Calculations on the reaction Mo(cyclo[CCHCHCHCH])(Cp)* → Mo(Cp)* + cyclo[CCHCHCHCH]* on Mo(110) with harmonic transition-state theory on RPBE//rev-vdW-DF2 yield a log10 k$_{fwd}$ (s⁻¹) at 200 °C of 4.6, a log10 k$_{fwd}$ (s⁻¹) at 300 °C of 6.0, a log10 k$_{fwd}$ (s⁻¹) at 400 °C of 7.0 and a common logarithm of the rate constant of the back reaction in s⁻¹ per site, at 300 °C and unit coverages of 10.9. Calculations on the elementary step HCOO* + * → CO$_{2}$* + H* on Ru(10-11) with harmonic transition-state theory on RPBE//rev-vdW-DF2 yield a log10 k$_{fwd}$ (s⁻¹) at 200 °C of 4.9, a log10 k$_{fwd}$ (s⁻¹) at 300 °C of 6.2, a log10 k$_{fwd}$ (s⁻¹) at 400 °C of 7.2 and a common logarithm of the rate constant of the back reaction in s⁻¹ per site, at 300 °C and unit coverages of 8.0.